When the gas-phase reaction HfF3 → HfF2 + F is calculated with a collision-limit estimate on r2SCAN-D4//PBE0-D3(BJ) with Lindemann falloff (remark: not checked against measurements), the upper bound on the rate constant as log10(k/s⁻¹), 300 °C, 100 Pa N₂ is -46.7.
When the reaction MoCl5 → MoCl5* (between the inhibitors) at a full inhibitor layer of trimethoxy(propyl)silane (bound by Si(nPr)(OMe)3 → SiC6H15O3* + ½ H2; 1.8 per nm²) on bare Pt(111) (1.67 nm² cell) is calculated with optB88-vdW//r2SCAN+rVV10 (remark: not checked against measurements; the inhibitors move aside, over an unknown barrier; the top may be a constrained point on the way into the layer), the TS energy relative to separated reactants is -0.90 eV.
We ran vdW-DF2 on acetylacetone (enol) adsorbed on bare cubic TaN(100), distorted (molecular adsorption, coverage 0.65 nm⁻²) (remark: the same calculation in r2SCAN+rVV10 missed its lab check; the thin slab distorts; the surface is metastable, as it has a lower form; at best metastable, as a reacted form is lower in r2SCAN+rVV10) and found that its energy of adsorption, negative when adsorption is favorable is -2.53 eV.
When oxygen vacancy with incorporated fluorine near the interface between amorphous Al₂O₃ and the amorphous InGaZn₄O₇ beneath it (0.2 Å deep in a-Al₂O₃, measured from interface 1) is calculated with DFT-HSE06 (remark: one site in one model; a nearby site is lower; a lower state of another sort isn't counted; a lower structure may be missing; not checked against measurements), the E_reaction (passivation, F₂ reservoir) at EF = E_midgap of amorphous InGaZn₄O₇, negative for exothermic is -3.59 eV and the passivation reaction energy with HF as source and 1/2 H₂ as by-product, EF at mid-gap of amorphous InGaZn₄O₇ (negative if exothermic) is -0.68 eV.